Simulation summary

crystal & case & method & remark & result \\
\hline
MnP-type NiSi(010) + 1 adsorbed Ta atom per cell & 114 Å² surface cell & LAK + Boltzmann transport & the same calculation in r2SCAN missed its lab check on pure metals & diffuseness 1 - p of electron scattering (share of drift momentum lost, 0 if specular) 0.917; added resistivity times thickness per surface of a thick film (averaged over current directions) 19.94 μΩ cm nm; added resistivity times thickness per surface of a thick film (current along [100]) 15.25 μΩ cm nm; added resistivity times thickness per surface of a thick film (current along [001]) 24.62 μΩ cm nm; diffuse-scattering cross-section per defect 58.9 Å²; rise in resistivity times thickness over the clean surface's, scaled to one defect per nm² 12.80 μΩ cm nm \\
clean, flat (101) facet of Os$_2$Al$_3$-structured Ru$_2$Al$_3$ with Al termination & cut with its top layer 0.60 Å above the next (Ru) layer, primitive surface cell & PBEsol + Boltzmann transport & the same calculation in r2SCAN missed its lab check on pure metals & diffuseness 1 - p of electron scattering (share of drift momentum lost, 0 if specular) 0.881; added resistivity times thickness per surface of a thick film (averaged over current directions) 38.42 μΩ cm nm; added resistivity times thickness per surface of a thick film (current along [010]) 5.18 μΩ cm nm; added resistivity times thickness per surface of a thick film (current along [10-1]) 71.67 μΩ cm nm; diffuseness 1 - p of electron scattering (share of drift momentum lost, 0 if specular) (before relaxation) 0.852; added resistivity times thickness per surface of a thick film (if it were fully diffuse) 43.61 μΩ cm nm \\
face-centered cubic Ir(110) with one adsorbed H atom in each surface cell & 125 Å² surface cell & r2SCAN + Boltzmann transport & this method missed its lab check & diffuseness 1 - p of electron scattering (share of drift momentum lost, 0 if specular) 0.520; added resistivity times thickness per surface of a thick film (averaged over current directions) 3.63 μΩ cm nm; added resistivity times thickness per surface of a thick film (current along [1-10]) 2.64 μΩ cm nm; added resistivity times thickness per surface of a thick film (current along [001]) 4.62 μΩ cm nm; diffuse-scattering cross-section per defect 5.4 Å²; rise in resistivity times thickness over the clean surface's, scaled to one defect per nm² 0.37 μΩ cm nm \\
hcp Ru(10-10) roughened by 0.25 monolayer of its own atoms on random lattice sites & mean of 2 samples, cut with its top layer 0.78 Å above the next, 92 Å² surface cell & LAK + Boltzmann transport & the same calculation in r2SCAN missed its lab check & diffuseness 1 - p of electron scattering (share of drift momentum lost, 0 if specular) 0.848; added resistivity times thickness per surface of a thick film (averaged over current directions) 5.74 μΩ cm nm; added resistivity times thickness per surface of a thick film (current along [1-210]) 7.76 μΩ cm nm; added resistivity times thickness per surface of a thick film (current along [0001]) 3.72 μΩ cm nm \\
fcc-Cu(111) with post-deposition-annealed O, 12.4 atoms/nm² placed at random & mean of 2 samples, 89 Å² surface cell & LAK + Boltzmann transport & the same calculation in r2SCAN missed its lab check; some of the deposited atoms didn't stay & diffuseness 1 - p of electron scattering (share of drift momentum lost, 0 if specular) 0.738; added resistivity times thickness per surface of a thick film 8.67 μΩ cm nm \\
Al-terminated CsCl-type NiAl(210) with a flat, clean surface & primitive surface cell & LAK + Boltzmann transport & the same calculation in r2SCAN missed its lab check on pure metals & diffuseness 1 - p of electron scattering (share of drift momentum lost, 0 if specular) 0.825; added resistivity times thickness per surface of a thick film (averaged over current directions) 10.78 μΩ cm nm; added resistivity times thickness per surface of a thick film (current along [001]) 7.76 μΩ cm nm; added resistivity times thickness per surface of a thick film (current along [1-20]) 13.82 μΩ cm nm; diffuseness 1 - p of electron scattering (share of drift momentum lost, 0 if specular) (before relaxation) 0.824; added resistivity times thickness per surface of a thick film (if it were fully diffuse) 13.07 μΩ cm nm \\
bcc W(110) roughened by a half-monolayer strip of its own atoms between two straight steps & steps about 12.9 Å apart, 71 Å² surface cell & PBEsol+SOC + Boltzmann transport & the same calculation in r2SCAN missed its lab check & diffuseness 1 - p of electron scattering (share of drift momentum lost, 0 if specular) 0.535; added resistivity times thickness per surface of a thick film (averaged over current directions) 8.43 μΩ cm nm; added resistivity times thickness per surface of a thick film (current along [1-1-1], parallel to the steps) 5.90 μΩ cm nm; added resistivity times thickness per surface of a thick film (current along [1-12], across the steps) 10.90 μΩ cm nm \\
fluorite CoSi2(110) with one adsorbed Cl atom per cell & 120 Å² surface cell & LAK + Boltzmann transport & the same calculation in r2SCAN missed its lab check on pure metals; the bare face reconstructs in this cell & diffuseness 1 - p of electron scattering (share of drift momentum lost, 0 if specular) 0.531; added resistivity times thickness per surface of a thick film (averaged over current directions) 9.34 μΩ cm nm; added resistivity times thickness per surface of a thick film (current along [1-10]) 8.01 μΩ cm nm; added resistivity times thickness per surface of a thick film (current along [001]) 10.72 μΩ cm nm; diffuse-scattering cross-section per defect 28.2 Å²; rise in resistivity times thickness over the clean surface's, scaled to one defect per nm² 4.95 μΩ cm nm \\
bcc Mo(211) under a thin melt-quenched SiO2 layer deposited with about 4 extra O atoms per nm² & layer of 43 atoms per nm², mean of 2 samples, 146 Å² surface cell & LAK + Boltzmann transport & the same calculation in r2SCAN missed its lab check; a learned potential made the layer & diffuseness 1 - p of electron scattering (share of drift momentum lost, 0 if specular) 0.734; added resistivity times thickness per surface of a thick film (averaged over current directions) 8.70 μΩ cm nm; added resistivity times thickness per surface of a thick film (current along [1-1-1]) 7.66 μΩ cm nm; added resistivity times thickness per surface of a thick film (current along [01-1]) 9.75 μΩ cm nm \\
L12 Al3Li(111) under a thin melt-quenched TiN layer & layer of 43 atoms per nm², mean of 2 samples, 111 Å² surface cell & PBEsol + Boltzmann transport & the same calculation in r2SCAN missed its lab check on pure metals; a learned potential made the layer; so thin a layer can crystallize, which makes the result depend on the cell & diffuseness 1 - p of electron scattering (share of drift momentum lost, 0 if specular) 0.913; added resistivity times thickness per surface of a thick film 12.91 μΩ cm nm \\
Pd/Si-terminated Fe2P-type Pd2Si(0001) with a flat, clean surface & cut with its top layer 1.75 Å above the next (Pd/Si) layer, termination variant 2, primitive surface cell & PBEsol + Boltzmann transport & the same calculation in r2SCAN missed its lab check on pure metals & diffuseness 1 - p of electron scattering (share of drift momentum lost, 0 if specular) 0.118; added resistivity times thickness per surface of a thick film 6.12 μΩ cm nm; diffuseness 1 - p of electron scattering (share of drift momentum lost, 0 if specular) (before relaxation) 0.098; added resistivity times thickness per surface of a thick film (if it were fully diffuse) 51.79 μΩ cm nm \\
D022 Al3Hf(112) with one adsorbed O atom per cell & 116 Å² surface cell & LAK + Boltzmann transport & the same calculation in r2SCAN missed its lab check on pure metals & diffuseness 1 - p of electron scattering (share of drift momentum lost, 0 if specular) 0.810; added resistivity times thickness per surface of a thick film (averaged over current directions) 21.43 μΩ cm nm; added resistivity times thickness per surface of a thick film (current along [11-1]) 24.22 μΩ cm nm; added resistivity times thickness per surface of a thick film (current along [1-10]) 18.62 μΩ cm nm; diffuse-scattering cross-section per defect 10.8 Å²; rise in resistivity times thickness over the clean surface's, scaled to one defect per nm² 2.85 μΩ cm nm \\
CaF2-type PtAl$_2$(110) with a single adsorbed N atom per supercell & 148 Å² surface cell & r2SCAN + Boltzmann transport & this method missed its lab check on pure metals & diffuseness 1 - p of electron scattering (share of drift momentum lost, 0 if specular) 0.668; added resistivity times thickness per surface of a thick film (averaged over current directions) 9.71 μΩ cm nm; added resistivity times thickness per surface of a thick film (current along [1-10]) 9.28 μΩ cm nm; added resistivity times thickness per surface of a thick film (current along [001]) 10.15 μΩ cm nm; diffuse-scattering cross-section per defect 45.0 Å²; rise in resistivity times thickness over the clean surface's, scaled to one defect per nm² 6.54 μΩ cm nm \\
D019 Al3Y(0001) with 8.0 O atoms per nm², deposited at random and annealed & mean of 2 samples, 137 Å² surface cell & LAK + Boltzmann transport & the same calculation in r2SCAN missed its lab check on pure metals & diffuseness 1 - p of electron scattering (share of drift momentum lost, 0 if specular) 0.696; added resistivity times thickness per surface of a thick film 39.90 μΩ cm nm \\
CsCl-type RhAl(110) + 1 adsorbed Ta atom per cell & 100 Å² surface cell & r2SCAN + Boltzmann transport & this method missed its lab check on pure metals; a wider cell would probably scatter more & diffuseness 1 - p of electron scattering (share of drift momentum lost, 0 if specular) 0.324; added resistivity times thickness per surface of a thick film (averaged over current directions) 9.16 μΩ cm nm; added resistivity times thickness per surface of a thick film (current along [001]) 11.85 μΩ cm nm; added resistivity times thickness per surface of a thick film (current along [1-10]) 6.48 μΩ cm nm; diffuse-scattering cross-section per defect 22.2 Å²; rise in resistivity times thickness over the clean surface's, scaled to one defect per nm² 6.29 μΩ cm nm \\
L12 Al3Lu(111) with one adsorbed Cl atom per cell & 120 Å² surface cell & LAK + Boltzmann transport & the same calculation in r2SCAN missed its lab check on pure metals & diffuseness 1 - p of electron scattering (share of drift momentum lost, 0 if specular) 0.665; added resistivity times thickness per surface of a thick film 14.69 μΩ cm nm; diffuse-scattering cross-section per defect 2.6 Å²; rise in resistivity times thickness over the clean surface's, scaled to one defect per nm² 0.57 μΩ cm nm \\